Relaxed structures from a DFT study of the reaction O-H* + Ti(OiPr)4 → O-Ti(OiPr)3* + iPrOH (first ligand exchange) on hydroxylated monoclinic ZrO2(-111), with 4.5 bridging OH per nm²

They can include metastable forms, forms that only their symmetry keeps from distorting, and reference structures, such as a clean host or a free molecule. Many lattices were held, and may come from another functional. Learned potentials proposed many of the starting structures, and made any amorphous part.

A slab (12 C, 40 H, 82 O, 1 Ti and 36 Zr atoms), relaxed in r2SCAN+rVV10 with the first 45 atoms held:
171
Lattice="11.9703 0 0 -4.9808 11.1149 0 0 0 30" pbc="T T F"
H 0.136 2.003 6.001
H 6.455 5.707 6.001
H 0.808 9.414 6
H 7.439 2.71 6.131
H 1.79 6.416 6.131
H -3.862 10.115 6.135
O -0.314 2.757 6.399
O 6.005 6.461 6.4
O 0.357 10.167 6.4
O 7.946 3.331 6.665
O 2.297 7.037 6.664
O -3.355 10.739 6.665
O 10.665 0.424 7.316
O 5.014 4.129 7.315
O -0.636 7.834 7.316
O 4.15 0.677 7.63
O 8.146 0.699 7.563
Zr 9.684 2.355 7.648
O -1.501 4.382 7.631
O 2.496 4.404 7.561
Zr 4.033 6.059 7.648
O -3.154 8.109 7.562
O 4.819 8.087 7.63
Zr -1.617 9.764 7.648
Zr 3.741 2.632 8.046
Zr -1.91 6.337 8.046
Zr 4.411 10.042 8.046
Zr 6.226 0.108 8.101
Zr 0.575 3.813 8.1
Zr 6.894 7.518 8.101
O 1.75 2.014 8.175
O 8.07 5.719 8.178
O 2.42 9.424 8.178
Zr 0.501 0.4 8.405
Zr 6.821 4.106 8.405
Zr 1.17 7.811 8.405
O 5.89 2.14 8.743
O 0.24 5.845 8.743
O 6.559 9.55 8.743
O -0.659 2.231 9.026
O 5.661 5.936 9.027
O 0.01 9.641 9.027
O 8.57 3.07 9.241
O 2.919 6.775 9.241
O -2.731 10.48 9.24
O 3.8 3.006 9.983
O -1.863 6.706 9.987
O 4.467 10.431 9.998
O 6.694 0.19 10.322
O 1.021 3.897 10.305
O 7.35 7.594 10.335
O 0.241 0.319 10.545
O 6.573 4.016 10.547
O 0.915 7.731 10.545
Zr 5.571 2.023 10.843
Zr -0.095 5.734 10.837
Zr 6.21 9.458 10.884
O 4.25 0.47 11.024
O 4.917 7.871 11.033
O -1.41 4.168 11.065
Zr -0.271 2.336 11.17
Zr 6.041 6.034 11.165
Zr 0.392 9.755 11.162
Zr 8.619 3.531 11.287
Zr 2.968 7.255 11.255
Zr -2.684 10.972 11.255
O 9.746 1.731 11.442
O 4.087 5.432 11.389
O -1.568 9.142 11.407
Zr 8.459 0.145 11.619
Zr 2.774 3.865 11.567
Zr -2.884 7.576 11.583
O 1.789 1.881 11.865
O 8.107 5.539 11.931
O 2.458 9.292 11.901
O 7.298 1.981 12.124
O 1.639 5.687 12.092
O -4 9.42 12.112
O 4.57 2.937 12.424
O -1.106 6.629 12.418
O 5.22 10.305 12.489
O -0.215 2.803 13.193
O 6.083 6.478 13.197
O 0.433 10.212 13.182
O 3.3 7.299 13.37
O -2.327 11.082 13.399
O 8.953 3.591 13.553
O 2.457 3.749 13.665
O -3.228 7.474 13.679
O 8.174 0.088 13.758
Zr 1.525 1.785 14.031
Zr 2.163 9.174 14.012
Zr 7.823 5.471 14.063
O 0.241 0.188 14.304
Zr 2.136 5.781 14.312
Zr -1.073 7.013 14.347
O 0.937 7.6 14.327
Zr -3.562 9.508 14.319
Zr 7.698 2.027 14.385
Zr 4.571 3.244 14.371
O 6.605 3.85 14.513
Zr 5.262 10.663 14.549
O 5.737 1.444 14.656
O 0.17 5.238 14.733
Zr -1.207 3.683 14.795
O 4.183 5.212 14.792
Zr 4.95 7.215 14.764
O -1.476 8.946 14.793
O 6.495 8.896 14.843
Zr -0.702 10.957 14.771
O 3.969 9.076 14.992
O 3.317 1.764 15.144
O -2.337 5.523 15.078
O 9.854 1.636 15.177
O 0.548 2.699 15.678
O 6.693 6.331 15.774
O 1.097 10.062 15.757
O 2.991 6.807 16.041
O -2.687 10.527 16.043
H 1.652 10.77 16.122
H 7.178 7.027 16.231
H 2.52 7.56 16.418
H 1.819 0.137 16.467
O 7.796 1.623 16.491
H 0.316 2.192 16.492
O 5.045 10.76 16.772
O 10.037 3.521 16.866
H 5.313 8.757 16.929
H 7.044 1.781 17.067
Ti 9.799 1.554 17.216
H -0.779 6.169 17.166
H 8.869 6.054 17.322
H 0.285 4.805 17.526
H 2.953 9.414 17.538
C 5.101 9.596 17.605
H 2.247 1.86 17.704
O -0.409 1.548 17.893
C -0.601 5.345 17.865
C -1.826 4.446 17.968
H 7.987 4.669 17.964
C 8.88 5.281 18.09
H 7.19 9.863 18.081
C 3.763 9.343 18.269
H 6.705 3.047 18.615
C 6.245 9.666 18.595
C 1.857 1.584 18.689
H 0.465 3.198 18.739
H 3.747 8.341 18.709
H 1.878 0.495 18.789
O 8.979 1.559 18.844
H -0.391 5.787 18.844
C 0.442 2.11 18.886
H 10.243 3.83 18.871
H 7.172 0.621 19.048
H 8.843 5.76 19.074
H 6.324 8.71 19.124
H 3.585 10.07 19.062
H 6.075 10.458 19.325
H 2.525 2.012 19.443
C 7.774 1.392 19.559
C 6.973 2.685 19.611
H 7.554 3.47 20.103
H 6.049 2.53 20.175
C -0.069 1.834 20.291
H 10.85 2.111 20.385
H 0.032 0.776 20.546
H 8.726 0.012 20.936
C 8.1 0.906 20.965
H 0.515 2.413 21.012
H 7.183 0.673 21.512
H 8.642 1.683 21.511

A slab (12 H, 78 O and 36 Zr atoms), relaxed in r2SCAN+rVV10 with the first 45 atoms held:
126
Lattice="11.9703 0 0 -4.9808 11.1149 0 0 0 30" pbc="T T F"
H 0.136 2.003 6.001
H 6.455 5.707 6.001
H 0.808 9.414 6
H 7.439 2.71 6.131
H 1.79 6.416 6.131
H -3.862 10.115 6.135
O -0.314 2.757 6.399
O 6.005 6.461 6.4
O 0.357 10.167 6.4
O 7.946 3.331 6.665
O 2.297 7.037 6.664
O -3.355 10.739 6.665
O 10.665 0.424 7.316
O 5.014 4.129 7.315
O -0.636 7.834 7.316
O 4.15 0.677 7.63
O 8.146 0.699 7.563
Zr 9.684 2.355 7.648
O -1.501 4.382 7.631
O 2.496 4.404 7.561
Zr 4.033 6.059 7.648
O -3.154 8.109 7.562
O 4.819 8.087 7.63
Zr -1.617 9.764 7.648
Zr 3.741 2.632 8.046
Zr -1.91 6.337 8.046
Zr 4.411 10.042 8.046
Zr 6.226 0.108 8.101
Zr 0.575 3.813 8.1
Zr 6.894 7.518 8.101
O 1.75 2.014 8.175
O 8.07 5.719 8.178
O 2.42 9.424 8.178
Zr 0.501 0.4 8.405
Zr 6.821 4.106 8.405
Zr 1.17 7.811 8.405
O 5.89 2.14 8.743
O 0.24 5.845 8.743
O 6.559 9.55 8.743
O -0.659 2.231 9.026
O 5.661 5.936 9.027
O 0.01 9.641 9.027
O 8.57 3.07 9.241
O 2.919 6.775 9.241
O -2.731 10.48 9.24
O 3.79 3.014 9.981
O -1.86 6.705 9.998
O 4.474 10.429 9.993
O 6.68 0.179 10.306
O 1.027 3.904 10.306
O 7.359 7.599 10.336
O 0.244 0.308 10.541
O 6.566 4.028 10.543
O 0.913 7.724 10.549
Zr 5.561 2.028 10.841
Zr -0.096 5.733 10.848
Zr 6.229 9.444 10.859
O 4.251 0.461 11.042
O -1.411 4.166 11.04
O 4.923 7.881 11.033
Zr -0.271 2.329 11.126
Zr 6.042 6.041 11.183
Zr 0.394 9.741 11.17
Zr 8.606 3.538 11.288
Zr 2.969 7.267 11.264
Zr -2.675 10.955 11.26
O 9.758 1.731 11.443
O 4.087 5.446 11.406
O -1.57 9.125 11.409
Zr 8.422 0.168 11.585
Zr 2.774 3.876 11.577
Zr -2.877 7.555 11.612
O 1.79 1.868 11.867
O 8.098 5.55 11.932
O 2.461 9.295 11.89
O 7.294 1.983 12.061
O 1.652 5.705 12.112
O -4 9.401 12.136
O 4.549 2.947 12.411
O -1.107 6.589 12.461
O 5.233 10.329 12.462
O -0.164 2.872 13.134
O 6.087 6.504 13.217
O 0.429 10.152 13.193
O 3.328 7.375 13.401
O -2.323 11.072 13.403
O 8.935 3.607 13.498
O 8.128 0.068 13.697
O 2.448 3.747 13.68
O -3.217 7.435 13.723
Zr 1.564 1.781 14.02
Zr 2.178 9.189 14.037
Zr 7.823 5.458 14.083
O 0.265 0.205 14.328
Zr 2.145 5.8 14.338
Zr -3.541 9.491 14.341
Zr 7.707 2.013 14.443
Zr 4.573 3.251 14.363
Zr -1.062 6.949 14.406
O 0.941 7.584 14.353
Zr 5.255 10.72 14.408
O 6.589 3.848 14.451
O 5.692 1.423 14.578
Zr -1.222 3.571 14.655
O 0.198 5.183 14.781
O 4.18 5.234 14.773
Zr 4.97 7.272 14.802
O -1.474 8.904 14.794
Zr -0.684 10.949 14.779
O 6.493 8.938 14.858
O 9.848 1.629 14.96
O 3.998 9.199 15.109
O 3.296 1.772 15.151
O -2.33 5.402 15.154
O 0.386 2.586 15.74
O 6.69 6.317 15.778
O 1.102 10.073 15.76
O 3.057 6.867 16.041
O -2.614 10.538 16.045
H 0.006 1.824 16.195
H 1.645 10.752 16.193
H 7.194 6.862 16.391
H 2.611 7.621 16.448
H 1.973 0.2 16.456
O 7.667 1.838 16.452
H 6.851 2.038 16.92

A slab (9 C, 32 H, 81 O, 1 Ti and 36 Zr atoms), relaxed in r2SCAN+rVV10 with the first 45 atoms held:
159
Lattice="11.9703 0 0 -4.9808 11.1149 0 0 0 30" pbc="T T F"
H 0.136 2.003 6.001
H 6.455 5.707 6.001
H 0.808 9.414 6
H 7.439 2.711 6.131
H 1.79 6.416 6.131
H -3.862 10.115 6.135
O -0.314 2.757 6.399
O 6.005 6.461 6.4
O 0.357 10.167 6.4
O 7.946 3.331 6.665
O 2.297 7.037 6.664
O -3.355 10.739 6.665
O 10.665 0.424 7.316
O 5.014 4.129 7.315
O -0.636 7.834 7.316
O 4.149 0.677 7.63
O 8.146 0.699 7.563
Zr 9.684 2.355 7.648
O -1.501 4.382 7.631
O 2.496 4.404 7.561
Zr 4.033 6.059 7.648
O -3.155 8.109 7.562
O 4.819 8.087 7.63
Zr -1.617 9.764 7.648
Zr 3.741 2.632 8.046
Zr -1.91 6.337 8.046
Zr 4.411 10.042 8.046
Zr 6.226 0.108 8.101
Zr 0.575 3.813 8.1
Zr 6.894 7.518 8.101
O 1.751 2.014 8.175
O 8.07 5.719 8.178
O 2.42 9.424 8.178
Zr 0.501 0.4 8.405
Zr 6.821 4.106 8.405
Zr 1.17 7.811 8.405
O 5.89 2.14 8.743
O 0.24 5.845 8.743
O 6.559 9.55 8.743
O -0.659 2.231 9.026
O 5.661 5.936 9.027
O 0.01 9.641 9.027
O 8.57 3.07 9.241
O 2.919 6.775 9.241
O -2.731 10.48 9.241
O 3.795 3.008 9.981
O -1.86 6.698 9.993
O 4.469 10.432 9.993
O 6.688 0.186 10.318
O 1.021 3.902 10.31
O 7.353 7.594 10.331
O 0.24 0.316 10.547
O 6.571 4.02 10.544
O 0.915 7.726 10.546
Zr 5.565 2.024 10.84
Zr -0.093 5.735 10.842
Zr 6.217 9.455 10.877
O 4.252 0.467 11.038
O 4.917 7.874 11.026
O -1.407 4.166 11.07
Zr -0.275 2.335 11.17
Zr 6.042 6.038 11.163
Zr 0.394 9.747 11.167
Zr 8.615 3.536 11.288
Zr 2.969 7.263 11.257
Zr -2.681 10.96 11.253
O 9.748 1.732 11.448
O 4.083 5.444 11.394
O -1.568 9.131 11.395
Zr 8.449 0.146 11.606
Zr 2.774 3.873 11.568
Zr -2.88 7.566 11.589
O 1.791 1.876 11.86
O 8.101 5.547 11.922
O 2.456 9.29 11.9
O 7.296 1.985 12.102
O 1.643 5.697 12.107
O -3.995 9.404 12.113
O 4.568 2.967 12.408
O -1.096 6.616 12.442
O 5.212 10.299 12.472
O -0.208 2.805 13.204
O 6.089 6.489 13.195
O 0.415 10.152 13.19
O 3.313 7.331 13.387
O -2.316 11.065 13.391
O 8.919 3.621 13.534
O 8.149 0.066 13.73
O 2.451 3.745 13.669
O -3.223 7.451 13.689
Zr 1.537 1.758 14.007
Zr 2.164 9.187 14.029
Zr 7.824 5.477 14.06
O 0.24 0.172 14.24
Zr 2.147 5.787 14.32
Zr -3.57 9.487 14.323
Zr 7.655 2.02 14.374
Zr 4.557 3.236 14.36
Zr -1.064 6.995 14.376
O 0.943 7.588 14.352
O 5.684 1.421 14.516
Zr 5.26 10.671 14.505
O 6.592 3.851 14.573
Zr -1.221 3.655 14.791
O 0.197 5.207 14.818
O 4.18 5.213 14.795
Zr 4.959 7.248 14.765
O -1.488 8.924 14.813
O 6.474 8.884 14.782
Zr -0.707 10.948 14.775
O 9.808 1.667 15.023
O -2.328 5.483 15.098
O 3.97 9.117 15.062
O 3.295 1.775 15.157
O 0.508 2.554 15.708
O 6.661 6.316 15.787
O 1.091 10.094 15.756
O -2.705 10.554 16.021
O 3.015 6.811 16.055
H 1.608 10.807 16.169
H 6.39 5.527 16.273
H 1.81 0.199 16.392
O 7.673 1.568 16.43
H 0.99 3.001 16.408
H 2.543 7.561 16.437
O 5.243 10.952 16.753
O 10.116 3.375 16.908
Ti 9.344 1.556 17
H 5.785 9.02 17.078
H -0.913 6.009 17.192
H 8.578 5.613 17.377
H 3.334 9.324 17.524
C 5.411 9.857 17.681
H 0.235 4.803 17.8
C -0.733 5.277 17.982
C -1.855 4.258 18.055
H 7.963 4.16 18.199
C 8.755 4.916 18.199
H -4.545 10.427 18.201
C 4.084 9.468 18.305
C 6.475 10.219 18.7
O 9.159 1.587 18.805
H 6.578 2.043 18.946
H 10.302 3.614 18.922
H -0.675 5.813 18.933
H 4.19 8.534 18.863
H 3.735 10.245 18.986
H 8.7 5.47 19.141
H 6.168 11.096 19.275
H 6.631 9.385 19.391
H 6.853 0.447 19.655
C 6.983 1.521 19.817
C 8.455 1.856 19.998
H 8.547 2.937 20.196
H 6.412 1.81 20.703
H 9.011 0.025 21.011
C 9.089 1.106 21.159
H 10.147 1.365 21.252
H 8.587 1.362 22.095

A slab (9 C, 32 H, 81 O, 1 Ti and 36 Zr atoms), relaxed in r2SCAN+rVV10 with the first 45 atoms held:
159
Lattice="11.9703 0 0 -4.9808 11.1149 0 0 0 30" pbc="T T F"
H 0.136 2.003 6.001
H 6.455 5.707 6.001
H 0.808 9.414 6
H 7.439 2.711 6.131
H 1.79 6.416 6.131
H -3.862 10.115 6.135
O -0.314 2.757 6.399
O 6.005 6.461 6.4
O 0.357 10.167 6.4
O 7.946 3.331 6.665
O 2.297 7.037 6.664
O -3.355 10.739 6.665
O 10.665 0.424 7.316
O 5.014 4.129 7.315
O -0.636 7.834 7.316
O 4.149 0.677 7.63
O 8.146 0.699 7.563
Zr 9.684 2.355 7.648
O -1.501 4.382 7.631
O 2.496 4.404 7.561
Zr 4.033 6.059 7.648
O -3.155 8.109 7.562
O 4.819 8.087 7.63
Zr -1.617 9.764 7.648
Zr 3.741 2.632 8.046
Zr -1.91 6.337 8.046
Zr 4.411 10.042 8.046
Zr 6.226 0.108 8.101
Zr 0.575 3.813 8.1
Zr 6.894 7.518 8.101
O 1.751 2.014 8.175
O 8.07 5.719 8.178
O 2.42 9.424 8.178
Zr 0.501 0.4 8.405
Zr 6.821 4.106 8.405
Zr 1.17 7.811 8.405
O 5.89 2.14 8.743
O 0.24 5.845 8.743
O 6.559 9.55 8.743
O -0.659 2.231 9.026
O 5.661 5.936 9.027
O 0.01 9.641 9.027
O 8.57 3.07 9.241
O 2.919 6.775 9.241
O -2.731 10.48 9.241
O 3.79 2.993 9.995
O -1.848 6.725 9.992
O 4.465 10.42 9.982
O 6.674 0.198 10.312
O 1.033 3.89 10.332
O 7.359 7.597 10.317
O 0.251 0.317 10.543
O 6.563 4.02 10.546
O 0.912 7.724 10.547
Zr 5.557 2.031 10.845
Zr 6.236 9.437 10.839
Zr -0.102 5.746 10.876
O -1.405 4.169 11.026
O 4.923 7.878 11.04
O 4.245 0.462 11.063
Zr -0.282 2.335 11.166
Zr 6.045 6.043 11.168
Zr 0.401 9.743 11.165
Zr 8.616 3.558 11.259
Zr 2.972 7.253 11.253
Zr -2.682 10.952 11.285
O 9.731 1.741 11.395
O 4.083 5.423 11.396
O -1.549 9.144 11.447
Zr 8.426 0.17 11.572
Zr 2.77 3.857 11.592
Zr -2.848 7.558 11.6
O 1.779 1.846 11.922
O 8.107 5.583 11.895
O 2.465 9.285 11.861
O 7.293 1.993 12.115
O 1.658 5.696 12.115
O -4.002 9.397 12.096
O 5.24 10.383 12.409
O 4.552 2.9 12.451
O -1.102 6.597 12.471
O -0.233 2.786 13.198
O 6.067 6.444 13.189
O 0.468 10.224 13.195
O 8.969 3.636 13.394
O 3.337 7.359 13.391
O -2.386 11.041 13.521
O 8.101 0.042 13.674
O 2.428 3.743 13.695
O -3.159 7.467 13.714
Zr 7.821 5.484 14.029
Zr 2.21 9.166 14.007
Zr 1.505 1.774 14.063
O 0.914 7.584 14.239
Zr 7.798 2.086 14.33
O 6.594 3.881 14.348
Zr 2.087 5.78 14.319
Zr 4.591 3.285 14.386
Zr -3.647 9.427 14.351
Zr 5.227 10.65 14.363
Zr -1.059 6.975 14.501
O 6.35 8.829 14.502
O 0.274 0.144 14.578
O 9.828 1.512 14.803
Zr -1.357 3.557 14.773
O 0.155 5.18 14.785
O 4.166 5.215 14.81
Zr 4.949 7.243 14.773
Zr -0.56 11.048 14.772
O 5.854 1.5 14.864
O -1.516 9.075 14.977
O 3.325 1.769 15.102
O -2.349 5.434 15.081
O 3.966 9.186 15.157
O 1.176 9.964 15.712
O 0.337 2.605 15.793
O 6.742 6.394 15.754
O 2.951 6.844 16.02
O 8.674 3.128 16.057
H 7.271 7.115 16.143
H 0.038 1.807 16.248
H 1.683 10.498 16.331
H 8.212 3.887 16.434
H 2.49 7.603 16.398
O -3.626 8.931 16.394
O -0.93 7.349 16.747
O -1.216 10.761 16.881
Ti -1.969 8.963 17.005
H 0.49 5.935 17.087
H 4.541 1.473 17.341
H 2.124 1.681 17.501
H -1.737 4.969 17.616
C -0.225 6.51 17.687
C 3.994 0.679 17.866
H 1.142 8.116 18.149
C 2.666 1.236 18.337
C -1.184 5.55 18.36
H 7.566 7.188 18.613
H 0.818 10.856 18.598
C 0.542 7.368 18.677
H 2.06 0.443 18.783
O -2.366 8.863 18.781
C 4.862 0.147 18.991
H -0.635 4.859 19.006
H -1.905 6.101 18.968
H 2.826 2.012 19.092
H -4.238 9.638 19.055
H 1.217 6.744 19.268
H -0.142 7.885 19.356
H -0.636 10.469 19.536
C 7.743 7.577 19.619
C -3.553 8.937 19.558
H 5.106 0.953 19.687
H 6.78 7.658 20.131
H 8.364 6.865 20.169
C -3.21 9.462 20.941
H -2.739 10.445 20.883
H -2.513 8.776 21.434
H -4.109 9.545 21.557

A slab (9 C, 32 H, 81 O, 1 Ti and 36 Zr atoms), relaxed in r2SCAN+rVV10 with the first 45 atoms held:
159
Lattice="11.9703 0 0 -4.9808 11.1149 0 0 0 30" pbc="T T F"
H 0.136 2.003 6.001
H 6.455 5.707 6.001
H 0.808 9.414 6
H 7.439 2.711 6.131
H 1.79 6.416 6.131
H -3.862 10.115 6.135
O -0.314 2.757 6.399
O 6.005 6.461 6.4
O 0.357 10.167 6.4
O 7.946 3.331 6.665
O 2.297 7.037 6.664
O -3.355 10.739 6.665
O 10.665 0.424 7.316
O 5.014 4.129 7.315
O -0.636 7.834 7.316
O 4.149 0.677 7.63
O 8.146 0.699 7.563
Zr 9.684 2.355 7.648
O -1.501 4.382 7.631
O 2.496 4.404 7.561
Zr 4.033 6.059 7.648
O -3.155 8.109 7.562
O 4.819 8.087 7.63
Zr -1.617 9.764 7.648
Zr 3.741 2.632 8.046
Zr -1.91 6.337 8.046
Zr 4.411 10.042 8.046
Zr 6.226 0.108 8.101
Zr 0.575 3.813 8.1
Zr 6.894 7.518 8.101
O 1.751 2.014 8.175
O 8.07 5.719 8.178
O 2.42 9.424 8.178
Zr 0.501 0.4 8.405
Zr 6.821 4.106 8.405
Zr 1.17 7.811 8.405
O 5.89 2.14 8.743
O 0.24 5.845 8.743
O 6.559 9.55 8.743
O -0.659 2.231 9.026
O 5.661 5.936 9.027
O 0.01 9.641 9.027
O 8.57 3.07 9.241
O 2.919 6.775 9.241
O -2.731 10.48 9.241
O 3.789 2.993 9.995
O -1.848 6.725 9.992
O 4.464 10.419 9.982
O 6.673 0.199 10.311
O 1.033 3.889 10.333
O 7.358 7.596 10.317
O 0.251 0.317 10.543
O 6.563 4.02 10.546
O 0.912 7.724 10.547
Zr 5.556 2.031 10.845
Zr 6.236 9.437 10.839
Zr -0.104 5.747 10.877
O -1.405 4.169 11.026
O 4.923 7.878 11.041
O 4.245 0.461 11.064
Zr -0.282 2.335 11.166
Zr 6.045 6.043 11.168
Zr 0.4 9.743 11.164
Zr 8.615 3.558 11.259
Zr 2.971 7.252 11.253
Zr -2.682 10.951 11.286
O 9.73 1.741 11.395
O 4.083 5.423 11.396
O -1.549 9.144 11.448
Zr 8.426 0.17 11.571
Zr 2.77 3.858 11.593
Zr -2.848 7.557 11.602
O 1.778 1.846 11.922
O 8.107 5.583 11.895
O 2.464 9.285 11.861
O 7.291 1.994 12.114
O 1.657 5.697 12.115
O -4.003 9.396 12.095
O 5.239 10.384 12.408
O 4.552 2.9 12.45
O -1.102 6.598 12.473
O -0.234 2.783 13.199
O 6.067 6.443 13.189
O 0.466 10.222 13.196
O 8.968 3.636 13.393
O 3.336 7.359 13.391
O -2.387 11.039 13.521
O 8.099 0.042 13.673
O 2.425 3.743 13.694
O -3.158 7.467 13.715
Zr 7.82 5.485 14.03
Zr 2.209 9.167 14.008
Zr 1.502 1.773 14.063
O 0.913 7.585 14.242
Zr 7.795 2.085 14.328
O 6.593 3.881 14.348
Zr 2.086 5.78 14.318
Zr 4.59 3.284 14.385
Zr -3.649 9.426 14.353
Zr 5.226 10.65 14.362
Zr -1.06 6.975 14.507
O 6.347 8.83 14.5
O 0.272 0.144 14.579
O 9.825 1.512 14.805
Zr -1.361 3.555 14.774
O 0.153 5.182 14.786
O 4.164 5.214 14.808
Zr 4.947 7.242 14.773
Zr -0.561 11.048 14.773
O 5.852 1.501 14.864
O -1.517 9.078 14.99
O 3.323 1.769 15.101
O -2.351 5.432 15.085
O 3.964 9.187 15.158
O 1.175 9.965 15.713
O 0.335 2.606 15.793
O 6.739 6.392 15.753
O 2.956 6.844 16.019
O 8.67 3.127 16.056
H 7.265 7.108 16.155
H 0.042 1.809 16.254
H 1.682 10.494 16.335
H 8.203 3.887 16.426
H 2.497 7.606 16.394
O -3.632 8.923 16.388
O -0.94 7.352 16.745
O -1.219 10.769 16.884
Ti -1.979 8.977 17.012
H 0.43 5.892 17.083
H 4.56 1.474 17.339
H 2.153 1.726 17.512
H -1.853 5.029 17.605
C -0.266 6.49 17.684
C 4.005 0.686 17.866
H 1.168 8.034 18.149
C 2.684 1.254 18.341
C -1.25 5.55 18.353
H 0.821 10.841 18.594
H 7.818 6.883 18.721
C 0.534 7.314 18.677
H 7.016 8.458 18.737
H 2.067 0.454 18.761
O -2.305 8.819 18.786
H -0.712 4.805 18.947
C 4.873 0.147 18.988
H -1.923 6.099 19.016
H 2.848 2.005 19.119
H 1.18 6.662 19.271
C 7.583 7.749 19.346
H -0.126 7.866 19.349
H -0.633 10.478 19.538
H 5.13 0.953 19.681
C -3.121 8.409 19.864
H 6.958 7.416 20.179
H -4.06 10.318 20.237
H -2.539 7.677 20.449
C -3.432 9.596 20.764
H -2.515 10.098 21.082
H -3.969 9.26 21.655

A slab (9 C, 32 H, 81 O, 1 Ti and 36 Zr atoms), relaxed in r2SCAN+rVV10 with the first 45 atoms held:
159
Lattice="11.9703 0 0 -4.9808 11.1149 0 0 0 30" pbc="T T F"
H 0.136 2.003 6.001
H 6.455 5.707 6.001
H 0.808 9.414 6
H 7.439 2.71 6.131
H 1.79 6.416 6.131
H -3.862 10.115 6.135
O -0.314 2.757 6.399
O 6.005 6.461 6.4
O 0.357 10.167 6.4
O 7.946 3.331 6.665
O 2.297 7.037 6.664
O -3.355 10.739 6.665
O 10.665 0.424 7.316
O 5.014 4.129 7.315
O -0.636 7.834 7.316
O 4.15 0.677 7.63
O 8.146 0.699 7.563
Zr 9.684 2.355 7.648
O -1.501 4.382 7.631
O 2.496 4.404 7.561
Zr 4.033 6.059 7.648
O -3.154 8.109 7.562
O 4.819 8.087 7.63
Zr -1.617 9.764 7.648
Zr 3.741 2.632 8.046
Zr -1.91 6.337 8.046
Zr 4.411 10.042 8.046
Zr 6.226 0.108 8.101
Zr 0.575 3.813 8.1
Zr 6.894 7.518 8.101
O 1.75 2.014 8.175
O 8.07 5.719 8.178
O 2.42 9.424 8.178
Zr 0.501 0.4 8.405
Zr 6.821 4.106 8.405
Zr 1.17 7.811 8.405
O 5.89 2.14 8.743
O 0.24 5.845 8.743
O 6.559 9.55 8.743
O -0.659 2.231 9.026
O 5.661 5.936 9.027
O 0.01 9.641 9.027
O 8.57 3.07 9.241
O 2.919 6.775 9.241
O -2.731 10.48 9.24
O 3.795 3.009 9.981
O -1.861 6.699 9.995
O 4.47 10.433 9.994
O 6.688 0.185 10.318
O 1.021 3.903 10.31
O 7.353 7.595 10.333
O 0.24 0.315 10.546
O 6.57 4.021 10.544
O 0.914 7.726 10.546
Zr 5.564 2.025 10.84
Zr -0.094 5.735 10.844
Zr 6.215 9.456 10.88
O 4.252 0.467 11.04
O 4.916 7.875 11.026
O -1.408 4.167 11.066
Zr -0.274 2.334 11.163
Zr 6.041 6.04 11.165
Zr 0.394 9.747 11.167
Zr 8.614 3.538 11.287
Zr 2.968 7.263 11.258
Zr -2.681 10.959 11.253
O 9.748 1.733 11.447
O 4.082 5.444 11.395
O -1.568 9.129 11.396
Zr 8.45 0.147 11.606
Zr 2.774 3.874 11.569
Zr -2.88 7.565 11.592
O 1.793 1.875 11.857
O 8.1 5.549 11.923
O 2.456 9.29 11.899
O 7.295 1.985 12.099
O 1.641 5.697 12.111
O -3.996 9.405 12.115
O 4.566 2.967 12.408
O -1.097 6.61 12.449
O 5.211 10.302 12.477
O -0.204 2.808 13.193
O 6.089 6.494 13.196
O 0.414 10.151 13.19
O 3.314 7.335 13.389
O -2.318 11.064 13.392
O 8.916 3.623 13.526
O 8.144 0.065 13.728
O 2.448 3.745 13.671
O -3.225 7.454 13.693
Zr 1.538 1.756 14.004
Zr 2.165 9.187 14.028
Zr 7.823 5.48 14.062
O 0.236 0.177 14.244
Zr 2.145 5.789 14.324
Zr -3.574 9.489 14.328
Zr 7.654 2.022 14.369
Zr 4.556 3.237 14.361
Zr -1.064 6.995 14.384
O 0.942 7.587 14.35
O 5.683 1.42 14.514
Zr 5.253 10.684 14.514
O 6.591 3.852 14.569
Zr -1.226 3.644 14.769
O 4.178 5.214 14.796
Zr 4.96 7.254 14.767
O -1.489 8.924 14.818
O 6.473 8.889 14.795
Zr -0.708 10.948 14.774
O 0.2 5.21 14.857
O 9.795 1.668 15.016
O -2.329 5.48 15.094
O 3.97 9.125 15.067
O 3.295 1.775 15.155
O 0.511 2.556 15.704
O 6.655 6.308 15.793
O 1.091 10.095 15.756
O -2.707 10.558 16.022
O 3.021 6.818 16.053
H 1.611 10.813 16.159
H 1.017 3.071 16.339
H 6.363 5.51 16.252
H 1.81 0.205 16.39
O 7.665 1.584 16.425
H 2.551 7.569 16.436
O 5.239 10.997 16.768
O 10.112 3.383 16.867
Ti 9.322 1.594 17.027
H 5.888 9.1 17.098
H -1.082 5.224 17.269
H 8.497 5.436 17.52
H 3.398 9.286 17.45
C 5.44 9.907 17.694
C -1.598 4.431 17.827
C 9.06 4.986 18.341
C 4.116 9.429 18.259
H -4.588 10.618 18.307
H 0.273 3.567 18.477
H 6.484 1.022 18.843
O 9.069 1.547 18.824
H 8.463 4.188 18.789
H 4.249 8.475 18.778
C 6.436 10.316 18.762
C -0.665 3.924 18.911
H 3.707 10.151 18.966
H 9.238 5.756 19.098
H 6.676 2.708 19.336
H 11.023 0.032 19.355
H 6.635 9.473 19.43
H -1.123 3.103 19.463
H -0.429 4.732 19.61
C 6.816 1.671 19.657
C 8.275 1.411 19.986
H 8.377 0.367 20.325
H 6.189 1.49 20.534
H 8.712 3.359 20.837
C 8.795 2.302 21.104
H 9.843 2.08 21.321
H 8.213 2.132 22.014
